Computed values

formula & case & functional & isotropic ¹⁷O hyperfine coupling a [MHz] & axial ¹⁷O hyperfine coupling b (A∥ = a + 2b) [MHz] & net spin on the atom (in its Voronoi cell) [electrons] \\
\hline
monoclinic hafnium oxide & Sn incorporated on the Hf sublattice neighboring Sn incorporated on the Hf sublattice (SnHf–SnHf), charge +1, spin 1/2, about C1 symmetry, nucleus: O with 2 Sn at 2.05 to 2.10 Å and 1 Hf at 2.10 Å, 2.7 Å from the atom with the most spin & DD-PBE0 on HSE06 geometries & -4.97 & -8.47 & 0.046 \\